First-principles data

According to r2SCAN, substitutional silicon on the carbon site in the vicinity of the polar-face 4H-SiC/SiO2 interface (C-terminated (000-1) 4H-SiC/SiO2 interface 2, site 5.8 Å from it on the 4H-SiC side, bonded to 4 Si) (remark: one site in one model; shallow levels aren't counted) has a stable charge with the Fermi level at the VBM of 4H-SiC of 1 e and a stable charge with the Fermi level at the CBM of 4H-SiC of 0.00 e.